Calculated properties

Q: What does ωB97M-V/SMD//B3LYP-D4 give for transition state 2 for aqueous-phase rupture of the Hf–O bond by F⁻ in a Hf(OH)₃-OHf(OH)₃ cluster representing HfO₂ (4 further explicit waters, etchant at 1 mol/L, a path on which the metal first binds the new group; at this point: Hf-O breaks)?
A: The Hf-O Wiberg bond order (bond to the leaving group) is 0.11, the intrinsic atomic orbital charge on the central Hf is 1.72 e and the intrinsic atomic orbital charge on the leaving O is -0.85 e.

Task: estimate the ωB97M-V/SMD//B3LYP-D4 result for the third transition state in the aqueous cleavage of the Hf-O bond of Hf(OSiH3)2(OH)-OSiH3 (a cluster model of a silicate of Hf) by HF with H3O⁺ (3 further explicit waters, etchant at 1 mol/L, its parts already together, a path on which the metal first binds the new group; at this point: Hf-O breaks).
Answer: Hf-O Wiberg bond order (bond to the leaving group) 0.09, intrinsic atomic orbital charge on the central Hf 1.78 e and intrinsic atomic orbital charge on the leaving O -0.88 e

Q: What does ωB97M-V/SMD//B3LYP-D4 give for the first transition state in the aqueous cleavage of the Hf-N bond of Hf(OH)₃-NHHf(OH)₃ (a cluster model of the oxidised surface of a nitride of Hf) by H₃PO₄ (3 further explicit waters, etchant at 1 mol/L, a path on which the metal first binds the new group; at this point: Hf-O forms)?
A: The Hf-O Wiberg bond order (forming bond) is 0.06.

Task: estimate the ωB97M-V/SMD//B3LYP-D4 result for the second transition state in the aqueous cleavage of the Hf-O bond of Hf(OH)3-OTi(OH)3 (a cluster model of doped or mixed HfO2) by H3PO4 (3 further explicit waters, etchant at 1 mol/L, a path on which the metal first binds the new group; at this point: H transfer).
Answer: Hf-O Wiberg bond order (bond to the leaving group) 0.44, intrinsic atomic orbital charge on the central Hf 1.73 e and intrinsic atomic orbital charge on the leaving O -0.77 e

Q: What does ωB97M-V/SMD//B3LYP-D4 give for the first intermediate in the aqueous cleavage of the Hf-O bond of Hf(OSiH3)2(OH)-OSiH3 (a cluster model of a silicate of Hf) by HCl (3 further explicit waters, etchant at 1 mol/L, its parts already together, a path on which the metal first binds the new group; at this point: with the bond whole and a new group other than water on the metal)?
A: The Hf-O Wiberg bond order (bond to the leaving group) is 0.80, the intrinsic atomic orbital charge on the central Hf is 1.60 e, the intrinsic atomic orbital charge on the leaving O is -0.93 e and the Hf-Cl Wiberg bond order (new bond) is 0.61.